## BaSr3Mg2As4 [Cm]
DFT (r2SCAN) results
direction-averaged optical dielectric constant: 7.607
mean long-wavelength refractive index: 2.758

## Sr4AsBiO [#107]
r²SCAN+D3(BJ) results
direction-averaged optical dielectric constant: 7.353
mean long-wavelength refractive index: 2.712

## Ra2SrHf2O7 [I4/mmm]
DFT-PBEsol results
direction-averaged optical dielectric constant: 4.510
mean long-wavelength refractive index: 2.124
birefringence (ne − no): -0.005

## LiCaBO3 [P-1]
r²SCAN+D3(BJ)-ATM results
direction-averaged optical dielectric constant: 2.739
mean long-wavelength refractive index: 1.655

## Ca2PF [#59]
DFT-PBEsol results
remark: doubtful
direction-averaged optical dielectric constant: 6.416
mean long-wavelength refractive index: 2.533

## CuCNS [P63mc]
DFT (r2SCAN) results
direction-averaged optical dielectric constant: 4.587
mean long-wavelength refractive index: 2.142
birefringence (ne − no): 0.562

## FrAt [#221]
r²SCAN+D3(BJ)-ATM results
direction-averaged optical dielectric constant: 3.575
mean long-wavelength refractive index: 1.891
birefringence (ne − no): 0.000

## B2PAs [#122], -3% uniaxial strain along [110]
DFT (r2SCAN) results
remark: doubtful
direction-averaged optical dielectric constant: 9.118
mean long-wavelength refractive index: 3.020

## Ba2CN2Br2 [#12]
DFT (LDA) results
direction-averaged optical dielectric constant: 3.447
mean long-wavelength refractive index: 1.857

## BiAsO4 [Pbcn]
DFT (r2SCAN) results
direction-averaged optical dielectric constant: 4.842
mean long-wavelength refractive index: 2.200
lab value: BiAsO4 (β, I41/a): refractive index 2.2 (at 589 nm, only one index listed)

## In3Al2N5 [Imm2]
DFT (r2SCAN) results
remark: doubtful
direction-averaged optical dielectric constant: 6.054
mean long-wavelength refractive index: 2.460

## LiCuInAlTe4 [#82], +3% uniaxial strain along [110]
DFT-PBEsol results
remark: doubtful
direction-averaged optical dielectric constant: 9.095
mean long-wavelength refractive index: 3.016

## BeInAlSe4 [#82]
DFT (r2SCAN) results
direction-averaged optical dielectric constant: 6.063
mean long-wavelength refractive index: 2.462

## TlGaCl5F [P1]
r²SCAN+D3(BJ)-ATM results
direction-averaged optical dielectric constant: 4.421
mean long-wavelength refractive index: 2.103

## MgGeZn2S4 [#25]
DFT-PBEsol results
direction-averaged optical dielectric constant: 5.466
mean long-wavelength refractive index: 2.338

## Ac4AsPH4Br2 [#12]
DFT (r2SCAN) results
direction-averaged optical dielectric constant: 6.629
mean long-wavelength refractive index: 2.575